{"formula": "Zn3SeS2", "sg": "Cc", "case": "(33-1) surface", "xc": "DFT (r2SCAN)", "surface energy γ [J/m²]": 0.50}
{"formula": "molybdenum gallium carbide Mo₂Ga₂C", "sg": "P6₃/mmc", "xc": "isotropic Eliashberg theory in r²SCAN", "r2SCAN-based critical temperature within the isotropic Migdal–Eliashberg formalism [K]": 0.0}
{"formula": "lead titanium oxide PbTi₂O₆", "sg": "P3̄1m", "xc": "DFT (r2SCAN)", "total magnetic moment per atom [Bohr magnetons per atom]": 0.00}
{"formula": "thallium sulfide Tl₂S₃", "sg": "Cc", "xc": "hybrid DFT (HSE06)", "theoretical lowest direct bandgap [eV]": 1.22}
{"formula": "Bi₂CeO₄Se", "sg": "P4/mmm", "xc": "r²SCAN+rVV10", "formation energy from the elements [eV per atom]": -2.09}
{"formula": "lithium vanadium oxide Li₃V₅O₁₀", "sg": "P1̄", "xc": "r²SCAN+U, with HSE06's ε∞", "maximum zone-center phonon frequency with LO-TO splitting [cm^-1]": 847, "maximum principal refractive index n_max": 2.27}
{"formula": "europium copper oxide EuCu₃O₄", "sg": "Pm3̄n", "xc": "r²SCAN+U", "proportion of the positive part of the thermal expansion coefficient α at 300 K cancelled by phonons with Grüneisen parameter γ < 0, from r2SCAN with a Hubbard U correction [%]": 0.00, "mean linear CTE at 300 K (r2SCAN+U, full QHA) [×10⁻⁶ K⁻¹]": 10.1, "thermoelastic relaxation strength ΔTE (r2SCAN+U, T = 300 K) [parts per thousand]": 12.81}
{"formula": "B₂Cr₅Si", "sg": "I4/mcm", "case": "wavelength: 350, thickness: 10", "xc": "PBEsol, from the optical spectrum", "plasma frequency ωp of the free electrons [eV]": 3.79}
{"formula": "Ag₂CdS₃SiTe", "sg": "Cm", "case": "(110)-oriented surface", "xc": "r²SCAN+rVV10", "surface energy γ [J/m²]": 0.50}
{"formula": "La3GaO6", "sg": "Cmc21", "case": "temperature: 300, bands: hse06, doping: 19", "xc": "Boltzmann transport at a constant relaxation time (r²SCAN's bands fitted to HSE06's, with spin-orbit coupling)", "S (ne = 10¹⁹ cm⁻³, T = 300 K, constant τ) [μV K⁻¹]": -225, "conductivity effective mass m*c for 10¹⁹ cm⁻³ n-type doping at 300 K [m_e]": 0.59, "complexity factor at 300 K under 10¹⁹ cm⁻³ electron doping": 0.9, "doping-optimized n-type power factor at 300 K for a 10 fs scattering time [μW/(cm K²)]": 2.9, "doping-optimised n-type power factor along the most favourable axis at 300 K for a 10 fs scattering time [μW/(cm K²)]": 3.5, "thermoelectric power factor (PF) anisotropy ratio, best/worst axis, with electron doping optimized for the best axis (T = 300 K)": 1.6}
{"formula": "scandium mercury sulfide Sc₄HgS₂", "sg": "Cmcm", "xc": "Eliashberg theory (on r²SCAN's linear response, with PBEsol's spin-orbit correction)", "Sommerfeld coefficient γ (r2SCAN, SOC-corrected where applicable) [mJ/(mol K²)]": 15.42, "r2SCAN superconducting critical temperature from the anisotropic Eliashberg equations with any spin–orbit coupling (SOC) correction applied [K]": 0.4, "λep": 0.41, "superconducting transition temperature from isotropic Eliashberg theory [K]": 0.3, "clean-limit λL (r2SCAN, SOC-corrected where applicable) [nm]": 89, "coherence length ξ of the defect-free superconductor from r2SCAN, with any correction for spin-orbit interaction [nm]": 820}
{"formula": "manganese cobalt germanide Mn₃Co₄Ge", "sg": "Im3̄m", "xc": "DFT (r2SCAN)", "bulk modulus K [GPa]": 208}